MgAl₂O₄ (space group Fd-3m), spinel structure, shear on (111) along [-1-12], other stresses relaxed | DFT (r2SCAN) | strain normal to the plane (at 1.4% shear strain) 0.0 % | strain normal to the plane (at 3.5% shear strain) 0.0 % | strain normal to the plane (at 7% shear strain) 0.1 % | strain normal to the plane (at 10.5% shear strain) 0.3 % | strain normal to the plane (at 14% shear strain) 0.6 % | strain normal to the plane (at 17.5% shear strain) 1.0 %
interstitial O near the interfaces of ZrO₂ over SiO₂ on Si(001), 0.2 Å into the amorphous SiO2 from interface 3, the second interface of SiO2 with ZrO2, bonded to 1 O + 2 Zr at charge 0, bonded to 2 Zr at charge -2 | DFT (r2SCAN) (remark: one site in one model; the defect moves or rebonds away from this site; not converged with the cell's size; its depth differs with its charge; the same calculation in HSE06 missed its lab check) | effective correlation energy U (charge -1) -0.72 eV
Cl-covered m-HfO₂(-111) surface with 2.3 nm⁻² terminal and 6.9 nm⁻² bridging Cl, O atom (bonded to H and C, and to Hf of the surface; donating an H bond to Cl) of intact adsorbed MeOH, 0.76 nm⁻² coverage | r2SCAN ΔSCF on r2SCAN+rVV10 geometries (remark: not checked against measurements) | core-level O 1s binding-energy shift (relative to O bonded to H and C in gaseous MeOH) -0.17 eV | initial-state part of the O 1s shift (relative to O bonded to H and C in gaseous MeOH) 2.07 eV | final-state (screening) part of the O 1s shift (relative to O bonded to H and C in gaseous MeOH) -2.24 eV
am-In₂O₃, In atom (bonded to 5 O; to 6 O without the defect; 2.25 Å from the defect) at an O vacancy (charge 0; the missing O was bonded to 4 In; nearest metals In at 1.7 Å, In at 2.2 Å, In at 2.3 Å, In at 2.6 Å and In at 3.8 Å) | LAK on r2SCAN geometries (remark: such values missed their lab check, which had only other elements; a learned potential made the glass; it may ionize in a larger cell; includes a lasting rearrangement of the glass) | quadrupole coupling C_Q of ¹¹⁵In -251 MHz
diamond-cubic Ge (space group Fd-3m), sulfur–oxygen defect pair (S_{Ge}–Oᵢ), at the measured lattice, charge +1, Cs symmetry, local vibrational mode: the 3rd highest of 3 | hybrid DFT (HSE06) (remark: the cell may be too small) | harmonic wavenumber (64-site cell, one k-point) 310 cm-1
unsupported 6-cation-layer ZrO₂ (101) slab cleaved from the tetragonal P42/nmc phase, 1 niobium in place of zirconium with 1 nitrogen in place of oxygen per 45 Å² cell, outermost cation layer, clean, Miller indices from a 3.6×3.6×5.2 Å cell | PBEsol on r2SCAN+rVV10 geometries (remark: the same calculation in r2SCAN+rVV10 missed its lab check) | segregation energy from the film's middle (negative if favorable) -0.277 eV per Nb
reaction IrCp(CO)2* → IrCp(CO)* + CO* on Ir(111) precovered with 7.4 O per nm², periodic surface cell of 1.61 square nanometres | optB88-vdW//rev-vdW-DF2 (remark: the same calculation in rev-vdW-DF2 missed its lab check on clean surfaces' barriers; it binds differently on the clean surface) | energy of the transition state less that on the clean surface, both relative to the gas 0.93 eV
α-cristobalite SiO₂(101) slab bearing 4.9 single silanols (≡Si-OH) per square nanometer of surface, band of the Si-O stretch of OH bonded to Si (mixed with the bend of OH bonded to Si; the lower in wavenumber of 2 such; one mode per cell) at the reacting site after the step O-HfCl2(OH)* + H2O → O-HfCl(OH)2* + HCl (earlier: HfCl4 binds at O-H and loses Cl as HCl, then H2O replaces the grafted group's Cl with OH, releasing HCl), slab model with a cell area of 1.6 nm² | rev-vdW-DF2 (remark: not checked against measurements; the product may have lower forms) | infrared intensity (per cell, field normal to the surface) 50 km/mol
a-InZnO (In:Zn = 1:3), 54 Zn atoms, sample 5, generated by quenching, no defect introduced | HSE06 on r2SCAN geometries (remark: such values missed their lab check; a learned potential made the glass) | mean size of the quadrupole coupling C_Q of ⁶⁷Zn (over all) 21.0 MHz | mean size of the quadrupole coupling C_Q of ⁶⁷Zn (over the 49 bonded to 4 O) 21.8 MHz | mean size of the quadrupole coupling C_Q of ⁶⁷Zn (over the 4 bonded to 5 O) 13.7 MHz
CdF2(111), reaction Cd* + F* + Ga(NMe2)3(g) → Cd(NMe2)* + GaF(NMe2)2(g) at a top Cd atom (originally bonded to 7 F), 1.50 nm² cell | rev-vdW-DF2//r2SCAN+rVV10 (remark: not checked against measurements; a state may be metastable) | reaction energy of the ligand's uptake 0.17 eV
interfacial Cr at coincident Ru(0001)/3C-SiC(111) (Si-terminated), most compressed Ru site, solute density 1/0.76 nm⁻², coincidence cell 4:3, twist 30°, ε(SiC) = 1.4%, 1.4% | DFT (r2SCAN) (remark: not checked against measurements; an idealized interface, with no sites tried inside the SiC) | segregation energy from a substitutional site in bulk Ru (negative if bound) -0.06 eV
amorphous InGaZnO_x (In/Ga/Zn molar ratio 1/1/2), O atom (of a hydroxyl; neighbours Zn at 1.99 Å (which has 4 O), In at 2.27 Å (6 O), In at 2.36 Å (6 O); H at 0.967 Å; 0.97 Å from the defect) at interstitial H (charge +1; as a hydroxyl; nearest metals Zn at 2.4 Å, In at 2.6 Å, In at 2.7 Å, Zn at 2.9 Å and Zn at 3.0 Å), spectrum broadened by 1 eV, photon energies calibrated using the experimental ZnO peak | r2SCAN with a full core hole (remark: such values missed their lab check; a learned potential made the glass) | onset of the O K-edge absorption (where the cross-section reaches 0.25 Mb) 533.15 eV | centroid of the O K-edge absorption (over 528 to 548 eV) 539.26 eV | peak energy of the O K-edge absorption (1st of 3 peaks) 534.6 eV | peak energy of the O K-edge absorption (2nd of 3 peaks) 539.6 eV | peak energy of the O K-edge absorption (3rd of 3 peaks) 542.2 eV
α-Al₂O₃ (space group R-3c), zinc–zirconium defect pair (ZnAl–ZrAl), global-minimum configuration found for each charge state | HSEsol (remark: its two charges lie on unlike sites or axes; not checked against measurements) | transition level above valence band (+1/0) 0.56 eV | pressure coefficient of the transition level's height above the valence band (+1/0) 0 meV/GPa | pressure coefficient of the transition level's depth below the conduction band (+1/0) 50 meV/GPa
an adatom of K on free-standing monolayer GaSe | hybrid DFT (HSE06) (remark: a carrier spreads over the cell; such sites, shapes and spins missed their lab check) | net spin moment (charge 0) 1 μB | distance from the K atom to its nearest neighbour, Se (charge 0) 3.30 Å | height of the K atom above the sheet's outer atomic plane (charge 0) 2.45 Å | Bader charge of the K atom (charge 0) 0.88 e
Sn segregated at the Σ5 (210)[001] symmetric tilt grain boundary in bcc W, 1 solute atom per 0.90 nm² | RPBE (remark: only its sign in r2SCAN was checked against measurements) | Rice-Wang change in the work of separation per solute atom (negative if embrittling) (solute left where the cleavage finds it) -1.67 eV
three-coordinate P bonded to three Si atoms in place of a dangling-bond Si near the HfSiO₄/Si(001) boundary, 0.7 Å into the silicon from its upper (001) interface with HfSiO₄ (interface 1) | HISS (remark: one site in one model; shallow levels aren't counted) | stable charge across the gap of Si 0.00 e
bare hexagonal La2O3(0001), band of the rock of CH3 bonded to N (the 2nd highest in wavenumber of 4 such; 2 modes per cell) at the reacting site after the step SiMe3(NMe2) → SiMe3* + NMe2*, 1.2 nm² cell | r2SCAN+rVV10 (remark: such values missed their lab check in r2SCAN+rVV10; the product may have lower forms) | harmonic wavenumber of the band's lowest mode 1121 cm-1 | harmonic wavenumber of the band's highest mode 1135 cm-1
HfC (space group Fm-3m), cleavage fracture on (111) planes, split across an interplanar gap of 1.34 Å, exposing hafnium on one face and carbon on the opposite face | DFT (r2SCAN) (remark: r2SCAN probably overstates the clean faces' magnetism) | rigid separation energy (at a rigid opening of 0.15 Å) 0.250 J/m² | rigid separation energy (at a rigid opening of 0.3 Å) 0.903 J/m² | rigid separation energy (at a rigid opening of 0.45 Å) 1.823 J/m² | rigid separation energy (at a rigid opening of 0.6 Å) 2.890 J/m² | rigid separation energy (at a rigid opening of 0.68 Å) 3.484 J/m² | rigid separation energy (at a rigid opening of 0.8 Å) 4.366 J/m²
wurtzite ZnO (space group P63mc), Ag on Zn's site next to a vacancy of O, charge 0, spin 1/2, about Cs symmetry, nucleus: O with 4 Zn at 1.94 to 2.01 Å, 4.06 Å from the atom with the most spin, mean of 2 alike | DD-PBE0 on HSE06 geometries (remark: this charge is never the stable one) | isotropic ¹⁷O hyperfine coupling a -13.4 MHz | axial ¹⁷O hyperfine coupling b (A∥ = a + 2b) -4.41 MHz | quadrupole coupling eQVzz/h of ¹⁷O -0.81 MHz | net spin on the atom (in its Voronoi cell) 0.027 electrons
bulk AlP (F-43m) in which 3.12% of the aluminum sites are occupied by cadmium (impurity density 7.6×10²⁰ cm⁻³), periodic neutral impurities, r2SCAN lattice of the undoped host, spin-orbit coupling neglected | HSE06 on r2SCAN geometries (remark: not checked against measurements) | Fermi level below the valence band edge (undoped host with as many holes in jellium) 0.139 eV
initially bare β-Si3N4(10-10), after adsorbing 1.5 H per nm², 1.32 nm² cell | rev-vdW-DF2//r2SCAN+rVV10 | shift of the vacuum level from the unmodified surface (against the potential deep in the slab) -0.32 eV
gaseous GeMe3(NiPr2), name: (diisopropylamino)trimethylgermane | binary-encounter-Bethe (BEB) theory on Hartree-Fock orbitals with an ωB97M-V threshold (remark: not checked against measurements) | total electron-impact ionization cross section at 50 eV 28.5 Å² | total electron-impact ionization cross section at 70 eV 30.2 Å² | total electron-impact ionization cross section at 100 eV 29.4 Å² | total electron-impact ionization cross section at 200 eV 23.1 Å² | total electron-impact ionization cross section at 500 eV 13.5 Å² | total electron-impact ionization cross section at 1000 eV 8.12 Å²
Pt(111) with adsorbed Pt(CH₃)F₅ | rev-vdW-DF2 | shortest bond from adsorbate F to surface Pt 2.04 Å | Pt-C bond length within the adsorbate 2.02 Å | longest Pt-F bond length within the adsorbate 2.25 Å
amorphous In-Ga-Zn oxide (In:Ga:Zn = 1:2:1), hydroxyl's H at interstitial H (charge +1) | DFT (r2SCAN) (remark: such values missed their lab check, which had only other elements; a learned potential made the glass; some sites include a lasting rearrangement of the glass) | size of the quadrupole coupling C_Q of ²H (mean over the 3 sites where its O is bonded to 2 In and 1 Zn) 0.265 MHz | size of the quadrupole coupling C_Q of ²H (mean over the 5 sites where its O is bonded to 1 In and 1 Ga) 0.203 MHz | size of the quadrupole coupling C_Q of ²H (mean over the 3 sites where its O is bonded to 1 In, 1 Ga and 1 Zn) 0.217 MHz
Mo₃Si (space group Pm-3n), Ptᵢ migration | DFT (r2SCAN) | Bader charge of Pt (at the transition state) -1.68 e | magnetic moment of Pt (at the transition state) 0 μB | relaxation volume (at the transition state) 27.3 Å³ | shortest Pt-Si distance (at the transition state) 2.08 Å | shortest Pt-Mo distance (at the transition state) 2.40 Å
amorphous InGaZnO_x (In/Ga/Zn molar ratio 5/1/6), In atom (bonded to 4 O; to 5 O without the defect; 2.33 Å from the defect) at an O vacancy with one H 3.2 Å away (charge -1; as H on metal; the missing O was bonded to 1 In, 1 Ga and 1 Zn; the metals nearest to the vacant site are In at 1.7 Å, In at 2.0 Å, In at 2.3 Å, Zn at 2.3 Å and Zn at 3.7 Å) | DFT (r2SCAN) (remark: such values missed their lab check, which had only other elements; a learned potential made the glass; the structure isn't a minimum in HSE06; metals trap two of the electrons, and in HSE06 such forms are almost never as stable as charge +1) | quadrupole coupling C_Q of ¹¹⁵In 217 MHz | field-gradient asymmetry η 0.70
NbAl₃ (space group I4/mmm), antimony replacing niobium (SbNb), Δμi ≤ 0 and vacancy E_f ≥ 0 as the only bounds on the rich limits, no limits from other compounds | DFT (r2SCAN) (remark: not checked against measurements) | solution energy (Nb-rich, Sb from bulk Sb) 5.61 eV | solution energy (Al-rich, Sb from bulk Sb) 3.68 eV
the aqueous oxidation of the Ge-Si bond of Ge(SiH3)2(OH)-SiH3 (a cluster model of SiGe) by H2O2 with F⁻, 3 further explicit waters, etchant at 1 mol/L, its parts already together, multistep oxidation | ωB97M-V/C-PCM//B3LYP-D4 (remark: this method missed its lab check) | Gibbs energy of the reactant complex relative to the separated reactants (25 °C) 13.0 kJ/mol | Gibbs energy of the first transition state relative to the separated reactants (Si-F forms, 25 °C) 43.4 kJ/mol | Gibbs energy of the first intermediate relative to the separated reactants (with the bond whole, 25 °C) 8.7 kJ/mol | Gibbs energy of the second intermediate relative to the separated reactants (with the bond broken and nothing in its place, 25 °C) 8.4 kJ/mol | Gibbs energy of the third intermediate relative to the separated reactants (with the bond broken and nothing in its place, 25 °C) 0.0 kJ/mol | Gibbs energy of the fourth transition state relative to the separated reactants (Si-F breaks, 25 °C) 43.1 kJ/mol
In2O3 (Ia-3) with Ge on 1.56% of the In sites (4.8×10²⁰ cm⁻³), periodic array of neutral dopants, site beside 6 O, at the undoped r2SCAN lattice, site symmetry -3, no spin-orbit coupling | DFT (r2SCAN) (remark: not checked against measurements; another form is close in energy, and other methods may prefer it) | Fermi level above the conduction band edge 0.847 eV
bare GaN(10-10), reaction AlMe3 → AlMe2* + Me* (dissociative adsorption), computational cell spanning 0.99 nm^2 | r2SCAN+rVV10 | zero-point correction to the adsorption energy before reaction 0.03 eV | zero-point correction to the reaction energy (from the separated reactants to the product) 0.07 eV
bare θ-TaN(0001), ending in Ta, ordered monolayer of the phosphonic acid C8H19O3P (R-PO(OH)2 → RPO3H* + ½ H2, R = octyl), 3.36 molecules per nm², 1 per cell | rev-vdW-DF2 (remark: a packing that reacted further is lower, so the layer may not last) | number of gauche bonds in the tails 0 per cell | mean number of bonds to the surface 3 per molecule | mean bond length from the molecule's O to the surface's Ta 2.27 Å
Cl at the Σ27 (115)[1-10] symmetric tilt grain boundary of fcc Cu, substitutional (Cu replaced), solute loading 3.01 atoms per nm² | PBEsol + Landauer transport (remark: the same calculation in r2SCAN missed its lab check on pure metals' clean boundaries; may depend on the cell's size; the solute changed the boundary's structure; may not be converged) | specific resistance added to the clean boundary's 0.284 fΩ m² | specific resistance 0.405 fΩ m² | mean electron reflection probability 31.5 % | Landauer conductance per area 0.7762 ×10¹⁵ S/m²